Simulation summary

BaBr2Cl4 (space group I4/mmm) by r²SCAN, of the electrons alone, at long wavelengths -> optical birefringence 0.940
Na5Zr2F13 (sodium zirconium fluoride) (space group C2/m) by DFT-r2SCAN (remark: without LO-TO splitting) -> highest Γ-point phonon frequency 575 cm-1
ordered K2.5Li2.5Sb (space group P3m1) by DFT-r2SCAN -> calculated VBM–CBM gap 0.00 eV
LaTc3Si2 (space group P6/mmm) by DFT-r2SCAN -> mass per unit volume 7.82 g/cm³, crystal binding energy relative to isolated atoms 5.74 eV per atom, D(EF) 1.027 per eV per atom